formula  symmetry  system  method  result
SbTaAs2Cl2  P3m1  at 2 GPa  PBE+D3(BJ)  volume 21.5 Å³ per atom
rhombohedral Fe1 O3 P1  R3m  -  DFT-PBEsol  hole mass (harmonic mean over directions) 2.563 m_e; largest spin moment on one atom 3.746 μB